Calculated properties

DFT (r2SCAN) run on ordered MoAs₁.₅P₀.₅ [Cm] finished: Mo 4d electron count per atom (filled states) = 5.4, barycentre of the filled part of the Mo 4d band referenced to the Fermi energy = -3.18 eV, As 4s electron count per atom (filled states) = 1.6, barycentre of the filled part of the As 4s band referenced to the Fermi energy = -11.75 eV, As 4p electron count per atom (filled states) = 3.3, barycentre of the filled part of the As 4p band referenced to the Fermi energy = -4.33 eV
DFT (r2SCAN) run on Er4Si2O7S3 [I41/amd] finished: Er 5d electron count per atom (filled states) = 1.4, DOS-weighted average of E − E_VBM over occupied Er 5d states = -4.09 eV, Si 3p electron count per atom (filled states) = 0.9, DOS-weighted average of E − E_VBM over occupied Si 3p states = -6.49 eV, O 2p electron count per atom (filled states) = 5.0, DOS-weighted average of E − E_VBM over occupied O 2p states = -4.86 eV
r²SCAN+U+rVV10 run on Cs₂CrCl₄F₂ [C2/m] finished: F 2p electron count per atom (filled states) = 5.5, DOS-weighted average of E − E_VBM over occupied F 2p states = -3.50 eV
DFT (r2SCAN) run on Ca₂Ni₃Al₉ intermetallic [C2/c] finished: Ni 3d electron count per atom (filled states) = 8.9, barycentre of the filled part of the Ni 3d band referenced to the Fermi energy = -2.38 eV, Al 3p electron count per atom (filled states) = 2.4, barycentre of the filled part of the Al 3p band referenced to the Fermi energy = -3.45 eV
DFT (r2SCAN) run on ScCuAuAl intermetallic [F-43m] finished: Sc 3d electron count per atom (filled states) = 2.0, barycentre of the filled part of the Sc 3d band referenced to the Fermi energy = -2.46 eV, Cu 3d electron count per atom (filled states) = 9.7, barycentre of the filled part of the Cu 3d band referenced to the Fermi energy = -3.18 eV, Au 5d electron count per atom (filled states) = 9.5, barycentre of the filled part of the Au 5d band referenced to the Fermi energy = -5.62 eV
DFT (r2SCAN) run on Ba3Au4 [Cmcm] finished: Ba 5p electron count per atom (filled states) = 6.0, barycentre of the filled part of the Ba 5p band referenced to the Fermi energy = -14.19 eV, Au 5d electron count per atom (filled states) = 9.8, barycentre of the filled part of the Au 5d band referenced to the Fermi energy = -4.49 eV
DFT (r2SCAN) run on Y₂TiPt₄Ga₃ intermetallic [P-4m2] finished: Y 4d electron count per atom (filled states) = 1.9, barycentre of the filled part of the Y 4d band referenced to the Fermi energy = -2.70 eV, Ti 3d electron count per atom (filled states) = 2.8, barycentre of the filled part of the Ti 3d band referenced to the Fermi energy = -2.17 eV, Pt 5d electron count per atom (filled states) = 8.9, barycentre of the filled part of the Pt 5d band referenced to the Fermi energy = -3.97 eV
r²SCAN+rVV10 run on TlNbOBr₄ [C2] finished: O 2p electron count per atom (filled states) = 4.7, DOS-weighted average of E − E_VBM over occupied O 2p states = -3.93 eV, Br 4p electron count per atom (filled states) = 5.3, DOS-weighted average of E − E_VBM over occupied Br 4p states = -1.99 eV
DFT (r2SCAN) run on YMnGa₄ intermetallic [Cmcm] finished: Y 4d electron count per atom (filled states) = 2.2, barycentre of the filled part of the Y 4d band referenced to the Fermi energy = -2.68 eV, Mn 3d electron count per atom (filled states) = 5.7, barycentre of the filled part of the Mn 3d band referenced to the Fermi energy = -2.85 eV, Ga 4s electron count per atom (filled states) = 1.1, barycentre of the filled part of the Ga 4s band referenced to the Fermi energy = -6.43 eV
r²SCAN+rVV10 run on MnC₆O₂N₆H₈ [C2/m] finished: N 2p electron count per atom (filled states) = 3.5, DOS-weighted average of E − E_VBM over occupied N 2p states = -4.55 eV, H 1s electron count per atom (filled states) = 0.5, DOS-weighted average of E − E_VBM over occupied H 1s states = -5.67 eV
r²SCAN+rVV10 run on Rb₂Bi₂S₃F₂ [C2/m] finished: S 3p electron count per atom (filled states) = 4.8, DOS-weighted average of E − E_VBM over occupied S 3p states = -1.81 eV, F 2p electron count per atom (filled states) = 5.7, DOS-weighted average of E − E_VBM over occupied F 2p states = -4.15 eV
DFT (r2SCAN) run on strontium nickel germanide Sr₂NiGe₂ [C2/m] finished: Ni 3d electron count per atom (filled states) = 8.9, barycentre of the filled part of the Ni 3d band referenced to the Fermi energy = -1.75 eV, Ge 4s electron count per atom (filled states) = 1.7, barycentre of the filled part of the Ge 4s band referenced to the Fermi energy = -8.22 eV, Ge 4p electron count per atom (filled states) = 3.5, barycentre of the filled part of the Ge 4p band referenced to the Fermi energy = -2.06 eV
r²SCAN+rVV10 run on rubidium copper tungsten sulfide RbCuWS₄ [P2₁/m] finished: Rb 4p electron count per atom (filled states) = 6.0, DOS-weighted average of E − E_VBM over occupied Rb 4p states = -10.75 eV, Cu 3d electron count per atom (filled states) = 9.6, DOS-weighted average of E − E_VBM over occupied Cu 3d states = -2.39 eV, W 5d electron count per atom (filled states) = 4.7, S 3p electron count per atom (filled states) = 4.6
DFT (r2SCAN) run on CaCo2Ga2 [P4/nmm] finished: Co 3d electron count per atom (filled states) = 8.0, barycentre of the filled part of the Co 3d band referenced to the Fermi energy = -1.66 eV, Ga 4s electron count per atom (filled states) = 1.3, barycentre of the filled part of the Ga 4s band referenced to the Fermi energy = -6.61 eV, Ga 4p electron count per atom (filled states) = 2.6, barycentre of the filled part of the Ga 4p band referenced to the Fermi energy = -2.67 eV
DFT (r2SCAN) run on Pd3Al2 [P63/mmc] finished: Pd 4d electron count per atom (filled states) = 9.3, barycentre of the filled part of the Pd 4d band referenced to the Fermi energy = -3.54 eV, Al 3p electron count per atom (filled states) = 1.8, barycentre of the filled part of the Al 3p band referenced to the Fermi energy = -3.68 eV
r²SCAN+rVV10 run on C18H22N2O6 [C2] finished: C 2p electron count per atom (filled states) = 2.7, DOS-weighted average of E − E_VBM over occupied C 2p states = -5.65 eV, H 1s electron count per atom (filled states) = 0.7, DOS-weighted average of E − E_VBM over occupied H 1s states = -5.70 eV, O 2p electron count per atom (filled states) = 4.4, DOS-weighted average of E − E_VBM over occupied O 2p states = -4.12 eV
DFT (r2SCAN) run on ScPtZn₄ intermetallic [Pmma] finished: Sc 3d electron count per atom (filled states) = 2.1, barycentre of the filled part of the Sc 3d band referenced to the Fermi energy = -1.88 eV, Pt 5d electron count per atom (filled states) = 9.3, barycentre of the filled part of the Pt 5d band referenced to the Fermi energy = -3.81 eV, Zn 3d electron count per atom (filled states) = 10, barycentre of the filled part of the Zn 3d band referenced to the Fermi energy = -7.45 eV
DFT (r2SCAN) run on ordered LaIn₀.₂₅Ga₀.₇₅ [R-3m] finished: La 5d electron count per atom (filled states) = 2.2, barycentre of the filled part of the La 5d band referenced to the Fermi energy = -1.86 eV, La 4f electron count per atom (filled states) = 0.2, barycentre of the filled part of the La 4f band referenced to the Fermi energy = -0.99 eV, In 5s electron count per atom (filled states) = 1.2, barycentre of the filled part of the In 5s band referenced to the Fermi energy = -5.36 eV
DFT (r2SCAN) run on K₄Mo₃O₇(O₂)₄·2H₂O [P-1] finished: H 1s electron count per atom (filled states) = 0.3, DOS-weighted average of E − E_VBM over occupied H 1s states = -7.44 eV
DFT (r2SCAN) run on Ca₈MgPd₂ intermetallic [C2/m] finished: Pd 4d electron count per atom (filled states) = 9.7, barycentre of the filled part of the Pd 4d band referenced to the Fermi energy = -3.00 eV
DFT (r2SCAN) run on calcium beryllium arsenide CaBe₂As₂ [P-3m1] finished: As 4s electron count per atom (filled states) = 1.4, DOS-weighted average of E − E_VBM over occupied As 4s states = -11.25 eV, As 4p electron count per atom (filled states) = 4.1, DOS-weighted average of E − E_VBM over occupied As 4p states = -3.13 eV
r²SCAN+U run on cobalt fluoride CoF₃ [P4/mbm] finished: Co 3d electron count per atom (filled states) = 6.6, DOS-weighted average of E − E_VBM over occupied Co 3d states = -4.29 eV, F 2p electron count per atom (filled states) = 5.7, DOS-weighted average of E − E_VBM over occupied F 2p states = -2.16 eV
DFT (r2SCAN) run on ZnIn₂Ga₆ intermetallic [P2/m] finished: Zn 3d electron count per atom (filled states) = 9.9, barycentre of the filled part of the Zn 3d band referenced to the Fermi energy = -7.89 eV, In 5s electron count per atom (filled states) = 1.1, barycentre of the filled part of the In 5s band referenced to the Fermi energy = -5.03 eV, In 5p electron count per atom (filled states) = 1.7, barycentre of the filled part of the In 5p band referenced to the Fermi energy = -3.88 eV
DFT (r2SCAN) run on lutetium tantalum oxide LuTa₃O₉ [Pnma] finished: Lu 5d electron count per atom (filled states) = 1.1, DOS-weighted average of E − E_VBM over occupied Lu 5d states = -3.33 eV, Lu 4f electron count per atom (filled states) = 14, DOS-weighted average of E − E_VBM over occupied Lu 4f states = -2.40 eV, Ta 5d electron count per atom (filled states) = 2.3, DOS-weighted average of E − E_VBM over occupied Ta 5d states = -4.36 eV
DFT (r2SCAN) run on La₂Ni₉Ga intermetallic [Cmmm] finished: La 5d electron count per atom (filled states) = 2.5, barycentre of the filled part of the La 5d band referenced to the Fermi energy = -2.84 eV, La 4f electron count per atom (filled states) = 0.3, barycentre of the filled part of the La 4f band referenced to the Fermi energy = -1.82 eV, Ni 3d electron count per atom (filled states) = 8.8, barycentre of the filled part of the Ni 3d band referenced to the Fermi energy = -1.80 eV
DFT (r2SCAN) run on Sc2Cu4Ga3 [Cmce] finished: Sc 3d electron count per atom (filled states) = 1.8, barycentre of the filled part of the Sc 3d band referenced to the Fermi energy = -1.93 eV, Cu 3d electron count per atom (filled states) = 9.7, barycentre of the filled part of the Cu 3d band referenced to the Fermi energy = -3.56 eV, Ga 4s electron count per atom (filled states) = 1.2, barycentre of the filled part of the Ga 4s band referenced to the Fermi energy = -7.01 eV
DFT (r2SCAN) run on Y₂Ni₃AgSn₄ intermetallic [P-4m2] finished: Y 4d electron count per atom (filled states) = 2.1, barycentre of the filled part of the Y 4d band referenced to the Fermi energy = -2.29 eV, Ni 3d electron count per atom (filled states) = 9.0, barycentre of the filled part of the Ni 3d band referenced to the Fermi energy = -1.86 eV, Ag 4d electron count per atom (filled states) = 9.7, barycentre of the filled part of the Ag 4d band referenced to the Fermi energy = -5.58 eV
DFT (r2SCAN) run on Ni₆GeAs [P4/mmm] finished: As 4s electron count per atom (filled states) = 1.7, barycentre of the filled part of the As 4s band referenced to the Fermi energy = -12.86 eV, As 4p electron count per atom (filled states) = 3.7, barycentre of the filled part of the As 4p band referenced to the Fermi energy = -5.96 eV
DFT (r2SCAN) run on Cr₃Fe₃SiAs₂ [P-62m] finished: As 4s electron count per atom (filled states) = 1.5, barycentre of the filled part of the As 4s band referenced to the Fermi energy = -12.52 eV, As 4p electron count per atom (filled states) = 3.9, barycentre of the filled part of the As 4p band referenced to the Fermi energy = -4.73 eV
r²SCAN+rVV10 run on C₁₃H₁₄N₆O₂ [P-1] finished: N 2p electron count per atom (filled states) = 3.2, DOS-weighted average of E − E_VBM over occupied N 2p states = -4.73 eV
DFT (r2SCAN) run on PmHTe [P-6m2] finished: Pm 5d electron count per atom (filled states) = 2.1, H 1s electron count per atom (filled states) = 1.2, DOS-weighted average of E − E_VBM over occupied H 1s states = -3.01 eV, Te 5s electron count per atom (filled states) = 1.6, DOS-weighted average of E − E_VBM over occupied Te 5s states = -10.51 eV, Te 5p electron count per atom (filled states) = 4.4
r²SCAN+U run on Cs2CaU2O7 [I4/mmm] finished: O 2p electron count per atom (filled states) = 4.8, DOS-weighted average of E − E_VBM over occupied O 2p states = -2.95 eV